clean W(110), HfI4 adsorbed on a full inhibitor layer of pyridine (bound by pyridine → C5H4N* + ½ H2; 4.7 per nm²), less one molecule per cell,, 1.48 nm² periodic slab, gas held at 10 Pa / transition-state theory on optB88-vdW//r2SCAN+rVV10 (remark: not checked against measurements; it binds more strongly between the inhibitors; with estimated vibrations) / lg θ_eq for molecular adsorption at 250 °C, with no reactions considered -5.3
amorphous SiO2 with 4.1 OH per nm², tetrakis(dimethylamido)hafnium adsorbed on a full inhibitor layer of benzotriazole (bound by benzotriazole + OH* → C6H4N3* + H2O; 2.1 per nm²), 1.45 nm² cell, gas at 10 Pa / transition-state theory on HSE06-D3(BJ)//r2SCAN+rVV10 (remark: not checked against measurements; one patch of a glass that a learned potential made; the slab has a lower form; with estimated vibrations) / lg θ_eq for molecular adsorption at 250 °C, with no reactions considered -7.0
NH2/NH-terminated amorphous Si3N4 (4.3 NH2/nm², 4.3 NH/nm²), tetraisopropoxohafnium adsorbed on a full inhibitor layer of acetic acid (bound by AcOH + NH2* → C2H3O2* + NH3; 4.3 per nm²), 1.16 nm² periodic slab, gas held at 10 Pa / transition-state theory on rev-vdW-DF2//r2SCAN+rVV10 (remark: not checked against measurements; crowded by its periodic images; one patch of a glass that a learned potential made; the slab has a lower form; with estimated vibrations) / lg θ_eq for molecular adsorption at 250 °C, with no reactions considered -11.8
OH-terminated amorphous Al2O3 (7.2 OH nm⁻²), H2 adsorbed on a full inhibitor layer of trichloro(propyl)silane (bound by Si(nPr)Cl3 + H* → SiC3H7Cl2* + HCl; 2.7 per nm²), 1.11 nm² periodic slab, gas held at 10 Pa / transition-state theory on HSE06-D3(BJ)//r2SCAN+rVV10 (remark: r2SCAN+rVV10 missed its lab check on layers' densities and losses; one patch of a glass that a learned potential made; the slab has a lower form) / lg θ_eq for molecular adsorption at 250 °C, with no reactions considered -7.1
clean Ru(0001), tetrakis(ethylmethylamido)hafnium adsorbed on a full inhibitor layer of (dimethylamino)trimethylsilane (bound by SiMe3(NMe2) → SiC5H14N* + ½ H2; 1.9 per nm²), less one molecule per cell,, 1.57 nm² periodic slab, gas held at 10 Pa / transition-state theory on optB88-vdW//r2SCAN+rVV10 (remark: not checked against measurements; the inhibitors move aside, over an unknown barrier; with estimated vibrations) / lg θ_eq for molecular adsorption at 250 °C, with no reactions considered 0.0